First-principles data

[LC-ωPBE-D3(BJ)/SMD//B3LYP-D4 with no outer waters] aqueous conversion of [CoCl2(OH)(H2O)3] (octahedral, singlet) to [CoCl2(OH)(H2O)3] (octahedral, quintet) (remark: not checked against measurements; a closed shell was kept, though an open one is lower): standard Gibbs free energy change at 25 °C = 4.0 kJ/mol
[GGA-PBEsol] W self-diffusion along the Σ5 (310)[001] symmetric tilt grain boundary in bcc W (remark: the same calculation in r2SCAN missed its lab check): formation energy of a W vacancy, E_f^vac = 2.40 eV, self-interstitial formation energy in W = 2.99 eV
[ωB97M-V//ωB97X-D3(BJ)] gaseous SnF3, name: tin trifluoride (remark: not checked against measurements): vertical IP = 11.21 eV, adiabatic ionisation energy = 10.14 eV, vertical electron affinity EA_v = 3.50 eV, adiabatic electron affinity EA_ad = 4.14 eV, anion VDE = 4.60 eV
[r²SCAN ΔSCF] non-crystalline In–Ga–Zn oxide with [In]:[Ga]:[Zn] = 10:1:1, In atom (with a share of the trapped electrons; neighbours O at 2.10, 2.15 and 2.15 Å; nearest metal In at 2.74 Å; 2.76 Å from the defect) at interstitial H (charge -1; as a hydroxyl; nearest metals In at 2.6 Å, Zn at 2.6 Å, In at 2.7 Å, In at 2.8 Å and Zn at 2.9 Å) (remark: not checked against measurements; a learned potential made the glass; it may ionize in a larger cell; metals trap two of the electrons, and in HSE06 such forms are almost never as stable as charge +1; without the cell's charged background, about 0.2 eV higher per unit of positive charge): In 3d XPS binding energy shift vs. the mean over In atoms in the defect-free film = -0.36 eV
[ωB97M-V//r²SCAN+rVV10] OH-terminated amorphous SiO2 (4.1 OH nm⁻²), full inhibitor layer of isopropanol (bound by iPrOH → C3H7O* + H*, opening a bond of the surface), grafting density 1.4 molecules/nm², 1.45 nm² simulation cell (remark: r2SCAN+rVV10 missed its lab check on layers' densities and losses; one more molecule would fit; one patch of a glass that a learned potential made; sensitive to the site; the slab has a lower form; this layer may not form): mean per-molecule reaction energy (ΔE) = -1.30 eV
[detailed balance with unit sticking on r²SCAN+rVV10//rev-vdW-DF2] atomic Zn adsorbed on Co(0001) (remark: the same calculation in rev-vdW-DF2 missed its lab check on binding energies): desorption rate constant at 200 °C, log10(k/s⁻¹) = -4.6, desorption rate constant at 300 °C, log10(k/s⁻¹) = -1.5, desorption rate constant at 400 °C, log10(k/s⁻¹) = 0.8
[LDA] Pca21-phase ZrO2 with calcium on 3.12% of its cation sites, 1.56% of its O sites vacant to compensate and a further 1.56% vacant without compensation, zero pressure, one Zr31CaO62 SQS (remark: not checked against measurements): Hill bulk modulus, BH = 217 GPa, GH = 99 GPa
[GGA-PBEsol] (Al + Ta)-doped rutile TiO2 (8-f.u. cell, Ti sites substituted with 1 Al and 1 Ta), (110) film commensurately strained to a MoO2 substrate, minimum-energy configuration among those examined, Cm symmetry, ideal rutile axes ordered a ≤ b (remark: the same calculation in PBEsol on the r2SCAN+rVV10 structure missed its lab check; for one orientation of the dopants): high-frequency dielectric constant along a = 5.97, relative permittivity at optical frequencies for E ∥ b = 5.97, optical dielectric constant along the c axis = 7.24
[ωB97M-V/SMD//B3LYP-D4 with 12 explicit outer waters] aqueous [AsO2(HO2)(OH)]⁻, tetrahedral, singlet, ligand bound by 1 O, protonated at O; ligand, in any protonation state: peroxide: total IAO charge of the explicit outer hydration shell = -0.17 e
[ωB97M-V/SMD//B3LYP-D4] intermediate in the aqueous cleavage of the Si-N bond of Si(OPO(OH)2)(OH)2-NHSiH3 (a cluster model of nitride in phosphoric acid) by OH⁻, 3 further explicit waters, etchant at 1 mol/L, associative path; at this point: adduct: Si-N Wiberg bond order (bond to the leaving group) = 0.38, intrinsic atomic orbital (IAO) charge on the Si center = 1.85 e, leaving N atom charge (IAO) = -0.94 e
[PBE0-D3(BJ)] gas-phase reaction SeH2 → SeH + H: bond dissociation enthalpy, ΔH_298 = 319.9 kJ/mol, reaction entropy at a temperature of 298 K and a pressure of 1 bar = 100 J/(mol K)
[r²SCAN] Ge2Rh2Y (I4/mmm), crystal structure from r2SCAN: resistivity–mean free path product for transport along a, constant-λ approximation = 20.5 ×10⁻¹⁶ Ω m², (ρ₀λ)_c, constant mean free path = 11.6 ×10⁻¹⁶ Ω m², resistivity scaling figure of merit ρλ (constant-λ approximation, from orientation-averaged σ) = 16.3 ×10⁻¹⁶ Ω m²
[RPBE on rescaled PBEsol geometries] cobalt monoaluminide (CoAl) (Pm-3m), isolated [111] nanowire with a diameter of 1.06 nm, made, wire stoichiometry Al19Co19, 38 atoms in the 1D unit cell, temperature 300 K, axial current flow (remark: not checked against measurements): ballistic conductance Gb = 6.79 G₀, ballistic conductance per unit area = 0.582 ×10¹⁵ S/m², per-area ballistic conductance ratio (G/A)/(G/A)_bulk = 1.38, conductivity relative to bulk at the same constant relaxation time = 0.767, percentage of ballistic conductance carried by majority-spin electrons = 34 %
[r²SCAN] non-crystalline In–Ga–Zn oxide with [In]:[Ga]:[Zn] = 2:2:1, O atom (bonded to 3 In and 1 Ga; to 2 In and 1 Ga without the defect; 2.56 Å from the defect) at interstitial H (charge -1; as a hydroxyl; nearest metals Ga at 2.4 Å, In at 2.6 Å, In at 2.7 Å, In at 3.2 Å and In at 3.2 Å) (remark: not checked against measurements; a learned potential made the glass; metals trap two of the electrons, and in HSE06 such forms are almost never as stable as charge +1; includes a lasting rearrangement of the glass; without the cell's charged background, about 0.2 eV higher per unit of positive charge; with the core hole its sign may differ): O 1s XPS binding energy shift (initial-state approximation) referenced to the mean of all O sites in the defect-free film = -0.42 eV, initial-state O 1s core-level shift (CLS) from the same atom's binding energy in the pristine structure = -0.24 eV
[r²SCAN ΔSCF on r²SCAN+rVV10 geometries] Ru(0001)-p(2×2)-O (θ = 1/4, hcp sites), Si atom (bonded to 4 O) of intact adsorbed Si(OEt)4, 0.99 nm⁻² coverage (remark: not checked against measurements): initial-state part of the Si 2p3/2 shift (relative to Si bonded to 4 O in gaseous Si(OEt)4, after adding the adsorbate-free surface's work function) = 2.17 eV
[harmonic transition-state theory on RPBE//rev-vdW-DF2] Mo(CO)(NO)* → Mo(CO)* + NO* on Mo(110) (remark: the saddle has no imaginary mode on a rigid slab; an earlier saddle may be higher): base-10 logarithm of the forward reaction rate constant in s⁻¹ at 200 °C = 5.2, base-10 logarithm of the forward reaction rate constant in s⁻¹ at 300 °C = 6.5, base-10 logarithm of the forward reaction rate constant in s⁻¹ at 400 °C = 7.4, log10 of the reverse reaction rate per site in s⁻¹ at unit coverages and 300 °C = 10.0
[r²SCAN+rVV10] amorphous Si3N4 with 4.3 NH2 and 4.3 NH per nm², HfI4 adsorbed on a full inhibitor layer of acetic acid (bound by AcOH + NH2* → C2H3O2* + NH3; 4.3 per nm²), less one molecule per cell,, 1.16 nm² cell (remark: not checked against measurements; one patch of a glass that a learned potential made; the slab has a lower form): adsorption energy for molecular (undissociated) adsorption, negative if favourable = -1.84 eV
[r²SCAN] MoSi2 (I4/mmm), C11b structure, under a constant hydrostatic tension of 2 GPa, in tension along [100], other stresses relaxed, stress and strain counted from the hydrostatic state (remark: past the first instability in r2SCAN): shortest interatomic distance d(Si–Si) at the highest stress for pairs that were neighbours before straining = 2.51 angstrom, max. Si-Si interatomic distance at max. stress (zero-strain neighbor list) = 2.78 angstrom, smallest molybdenum–silicon separation at maximum stress between atoms that were neighbours at zero strain = 2.6 angstrom, length of the longest original Mo–Si bond at the stress maximum = 2.74 angstrom
[RPBE//rev-vdW-DF2] CCHCHCHCCH2CH2CO/Rh(111) adsorption system (remark: the same calculation in rev-vdW-DF2 missed its lab check): formation energy E_f with respect to gaseous CH4, H2O and H2 = 10.17 eV
[r²SCAN+rVV10 on rescaled r²SCAN geometries] Ti2CN (I41/amd), H trapped at a vacancy of N, H next to 6 Ti (remark: not checked against measurements): interstitial H–vacancy binding energy without zero-point correction (positive = attractive) = 2.22 eV, energy released when the vacancy captures an interstitial H atom (positive if exothermic, with r²SCAN zero-point correction) = 2.38 eV
[HISS + one-dimensional multiphonon theory with HSE06 coupling] monoclinic HfO2 (P21/c), interstitial Ag, net spin 1 μB at charge +2 and 0 μB at charge +1 (remark: one vibration describes it poorly; the host also self-traps holes; such values missed their lab check badly, and real capture can be far faster): direct nonradiative multiphonon hole capture cross section at room temperature, initial charge state +1 = 4.5e-18 cm²
[rev-vdW-DF2] (001) facet of θ-CuAl2, Al-terminated, with adsorbed CH3CH(CH2)CH3, slab cell with a surface area of 1.46 nm²: work function Φ at 0.7 nm⁻² = 4.05 eV, mean Bader charge per adsorbate at 0.7 per nm² = -0.74 e, work function Φ at 1.4 nm⁻² = 4.07 eV, mean Bader charge per adsorbate at 1.4 per nm² = -0.73 e, work function Φ at 2.7 nm⁻² = 4.04 eV, mean Bader charge per adsorbate at 2.7 per nm² = -0.72 e
[HSE06 ΔSCF on r²SCAN+rVV10 geometries] bare (100)-oriented silicon surface with asymmetric dimers in a primitive (2×2) pattern, C atom (bonded to H and 2 C) of intact adsorbed acetylacetone (enol), 0.85 nm⁻² coverage (remark: not checked against measurements; at best metastable, as a reacted form is lower): C 1s XPS chemical shift vs. C bonded to H and 2 C in the free acetylacetone (Hacac) molecule = -1.15 eV
[B3LYP-D4/C-PCM] third transition state in the aqueous cleavage of the Si-N bond of Si(NHSiH3)(NH2)2-NH2 (a cluster model of silicon nitride) by water, 3 further explicit waters, in pure water, associative path; at this point: H transfer: Si–N distance to the leaving group = 2.038 angstrom, magnitude of the unstable-mode frequency = 578 1/cm
[HSE06] bixbyite diindium trioxide, substitutional Mo impurity at the In site (Mo_In), In sublattice position coordinated by 6 O atoms, mean separation 2.19 Å, total spin magnetization 1 μB (charge state +2), 2 μB (charge state +1), metastable state of the +2 defect (remark: the host also self-traps holes; such values missed their lab check): emission linewidth at 0 K for hole capture by the +1 charge state = 0.52 eV
[r²SCAN+rVV10 with HSE06 band edges] alpha-GeTe (R3m), Be on Ge's site, in the growth that favours it most, with chemical potentials relative to the elements of -0.84 eV for Be and 0 eV for Ge (remark: not checked against measurements): charge-state 0 formation energy (EF at the VB maximum) = 0.84 eV, charge-state -2 formation energy (EF at the VB maximum) = 2.64 eV, formation energy (EF = Eg/2) = 0.84 eV
[harmonic transition-state theory on r²SCAN+rVV10//rev-vdW-DF2] IrH(CO)* → IrH* + CO* on Ir(111) (remark: the same calculation in rev-vdW-DF2 missed its lab check on barriers): base-10 logarithm of the forward reaction rate constant in s⁻¹ at 200 °C = 8.4, base-10 logarithm of the forward reaction rate constant in s⁻¹ at 300 °C = 9.1, base-10 logarithm of the forward reaction rate constant in s⁻¹ at 400 °C = 9.6, log10 of the reverse reaction rate per site in s⁻¹ at unit coverages and 300 °C = 10.4
[r²SCAN] w-Al0.67Sc0.33N:In with In at 2.08% of cation sites, single-domain, fully relaxed Al31Sc16InN48 supercell, one special quasi-random structure (remark: not checked against measurements): stiffness coefficient C11 = 308 GPa, stiffness coefficient C12 = 146 GPa, stiffness coefficient C13 = 131 GPa, stiffness coefficient C33 = 212 GPa, stiffness coefficient C44 = 100 GPa
[r²SCAN+rVV10] B/Y co-substituted wurtzite AlN with cation-site fractions of 4.17% B and 4.17% Y, single-domain, fully relaxed Al44B2Y2N48 supercell, one special quasi-random structure: clamped-ion piezoelectric stress constant e33 = -0.46 C/m², e33, ionic part = 2.00 C/m², frozen-ion elastic constant C33 = 466 GPa
[ωB97X-D3(BJ)] gaseous SnCl2I, name: dichloroiodotin: q_Hirshfeld(Sn) = 0.43 e, net charge on each Cl atom from Hirshfeld population analysis = -0.19 e, q_Hirshfeld(I) = -0.06 e, Hirshfeld atomic spin population of tin = 0.53, per-atom Cl Hirshfeld spin population = 0.12, Hirshfeld atomic spin population of iodine = 0.23
[r²SCAN+rVV10] Ca-Nb co-doped m-ZrO2 (P21/c), 3.12 cat% Ca and 6.25 cat% Nb, zero pressure, one Zr29Nb2CaO64 SQS: average Born effective charge of Nb = 6.29 e, average Born effective charge of Zr = 5.33 e, average Born effective charge of Ca = 2.55 e, average Born effective charge of O = -2.65 e
[r²SCAN-D4//ωB97X-D3(BJ)] gas-phase dissociative electron attachment e⁻ + Co(CO)2(NO)(NCMe) → Co(CO)2(NCMe)⁻ + NO, NCMe: acetonitrile (remark: not checked against measurements; the double hybrid and the other functionals disagree): thermochemical threshold at 0 K = 1.26 eV